Calculations on an adlayer of atomic N on Mo/N-terminated β-Mo2N(001) (supercell area of 1.08 nm²) with r2SCAN+rVV10//rev-vdW-DF2 (remark: not checked against measurements; the surface itself rearranges) yield an average formation energy per adsorbate with respect to N2 gas, 9.3 adsorbates/nm² of -1.09 eV.

With r2SCAN+rVV10//rev-vdW-DF2, we obtain for Cl/NiSi(010) (atomic adlayer, Ni/Si-terminated surface, b < a < c) (supercell area of 1.16 nm²) (remark: not checked against measurements) an average formation energy per adsorbate with respect to Cl2 gas, 11.3 adsorbates/nm² of -1.77 eV.

With r2SCAN+rVV10//rev-vdW-DF2, we obtain for atomic F overlayer on the Al-Ir co-terminated (110) face of IrAl (supercell area of 1.02 nm²) (remark: not checked against measurements; the surface itself rearranges) an average formation energy per adsorbate with respect to F2 gas, 3.9 adsorbates/nm² of -3.63 eV, an average formation energy per adsorbate with respect to F2 gas, 5.9 adsorbates/nm² of -3.64 eV, an average formation energy per adsorbate with respect to F2 gas, 7.8 adsorbates/nm² of -3.63 eV and an average formation energy per adsorbate with respect to F2 gas, 9.8 adsorbates/nm² of -3.62 eV.

With rev-vdW-DF2, we obtain for CH3C* on Ru(10-11) (supercell area of 0.93 nm²) an average formation energy per adsorbate with respect to CH4 and H2 gases, 1.1 adsorbates/nm² of 0.43 eV, an average formation energy per adsorbate with respect to CH4 and H2 gases, 3.2 adsorbates/nm² of 0.48 eV, an average formation energy per adsorbate with respect to CH4 and H2 gases, 4.3 adsorbates/nm² of 0.57 eV, an average formation energy per adsorbate with respect to CH4 and H2 gases, 5.4 adsorbates/nm² of 0.65 eV, an average formation energy per adsorbate with respect to CH4 and H2 gases, 6.5 adsorbates/nm² of 0.71 eV and an average formation energy per adsorbate with respect to CH4 and H2 gases, 7.6 adsorbates/nm² of 0.78 eV.

With r2SCAN+rVV10//rev-vdW-DF2, we obtain for CHC* on Mo(321) (supercell area of 1.11 nm²) an average formation energy per adsorbate with respect to CH4 and H2 gases, 9.0 adsorbates/nm² of 2.12 eV and an average formation energy per adsorbate with respect to CH4 and H2 gases, 10.8 adsorbates/nm² of 2.55 eV.

With optB88-vdW//rev-vdW-DF2, we obtain for an adlayer of atomic C on Co/Si-terminated CoSi2(110) (1.21 nm² cell) (remark: not checked against measurements; the surface itself rearranges; lies above a mixture of thinner and denser layers in rev-vdW-DF2) an average formation energy per adsorbate with respect to CH4 and H2 gases, 4.9 adsorbates/nm² of 2.46 eV.

With optB88-vdW//rev-vdW-DF2, we obtain for an adlayer of CH on Si/Ti-terminated C54-TiSi2(131) (axes a < b < c) (1.11 nm² cell) (remark: not checked against measurements) an average formation energy per adsorbate with respect to CH4 and H2 gases, 0.9 adsorbates/nm² of 0.72 eV, an average formation energy per adsorbate with respect to CH4 and H2 gases, 3.6 adsorbates/nm² of 0.81 eV, an average formation energy per adsorbate with respect to CH4 and H2 gases, 5.4 adsorbates/nm² of 0.89 eV, an average formation energy per adsorbate with respect to CH4 and H2 gases, 7.2 adsorbates/nm² of 0.96 eV and an average formation energy per adsorbate with respect to CH4 and H2 gases, 9.0 adsorbates/nm² of 1.08 eV.

With optB88-vdW//rev-vdW-DF2, we obtain for an adlayer of atomic N on Si-terminated Mo5Si3(110) (1.01 nm² cell) (remark: not checked against measurements; the surface itself rearranges) an average formation energy per adsorbate with respect to N2 gas, 14.9 adsorbates/nm² of -0.80 eV and an average formation energy per adsorbate with respect to N2 gas, 17.9 adsorbates/nm² of -0.69 eV.